Simulation summary

Task: estimate the MACE-MPA-0 (machine-learned potential) result for TaPd2Cu [Fmmm].
Answer: G<sub>Hill</sub> 82.10 GPa, Hill Young's modulus E<sub>H</sub> 216.2 GPa, elastic modulus C<sub>11</sub> 257.0 GPa, elastic modulus C<sub>12</sub> 171.9 GPa, elastic modulus C<sub>13</sub> 154.7 GPa and elastic modulus C<sub>33</sub> 291.2 GPa

Q: What does r²SCAN give for Sn<sub>4</sub>WC<sub>5</sub> [P3m1, trigonal]?
A: The E<sub>form</sub> is 0.8 eV per atom.

Q: What does PET-OMat-S (machine-learned potential) give for Zn<sub>6</sub>Au<sub>2</sub>PdTa<sub>3</sub> [Cmmm, orthorhombic]?
A: The G<sub>Hill</sub> is 48.37 GPa, the Hill Young's modulus E<sub>H</sub> is 129.9 GPa, the isotropic Poisson ratio (VRH) is 0.343, the longitudinal acoustic velocity (polycrystalline average) is 4.029 km s⁻¹, the speed of sound (shear waves, polycrystal) is 1.968 km s⁻¹ and the Debye temperature from elastic constants is 261.7 K.

Q: What does PET-OMAD-S (machine-learned potential) give for Pb<sub>2</sub>Ge<sub>3</sub>C [Cm, monoclinic] (at 8 GPa)?
A: The atomic volume is 21 Å³/atom.

Task: estimate the BLYP result for WCrMo [P-4m2, tetragonal] (remark: doubtful: it includes the strain energy of another functional's geometry).
Answer: E<sub>form</sub> 0.3 eV per atom

Task: estimate the GGA-PBEsol result for Sn<sub>2</sub>CaTe<sub>3</sub> [P-3m1, trigonal] ((0001) plane strained biaxially by +2%, remaining dimensions unchanged).
Answer: calculated bandgap energy 0.5 eV

Q: What does r²SCAN give for Ba2CoPtN [P4/mmm] (remark: not the ground state; doubtful)?
A: The volumetric mass density is 7.971 g/cm³, the average nearest-neighbour interatomic distance is 2.504 angstrom, the lattice constant a is 5.685 angstrom, the lattice parameter c is 3.497 angstrom and the average Ba-site bond length (2 nearest neighbors) is 2.843 angstrom.

Q: What does GGA-PBEsol give for PbCdMg<sub>3</sub>SeTe<sub>4</sub> [Cm, monoclinic]?
A: The incompressibility is 36 GPa.

Q: What does TPSS give for Sn<sub>5</sub>GaMg<sub>4</sub> [P4/mmm, tetragonal]?
A: The calculated bandgap energy is 0.0 eV.

Q: What does HSE06 give for CaC2 [P42/mnm]?
A: The calculated bandgap energy is 3.2 eV.

Q: What does GGA-PBEsol give for orthorhombic indium vanadate (+1% equibiaxial strain in (001))?
A: The effective mass of electrons is 2.17 m0.

Q: What does LDA give for L12 TiPd3 [Pm-3m] (-2.4% uniaxial strain along [111])?
A: The calculated bandgap energy is 0.0 eV.